Simulation summary

the 180° domain wall on (10-10) in R3c LiTaO3, the X wall | r²SCAN+rVV10 | mean bond length of Li (inside a domain) 2.144 Å | mean bond length of Ta (inside a domain) 1.989 Å | mean bond length of Li (at the wall) 2.165 Å | mean bond length of Ta (at the wall) 1.983 Å | mean bond length of Li (at the moving wall's transition state) 2.150 Å | mean bond length of Ta (at the moving wall's transition state) 1.983 Å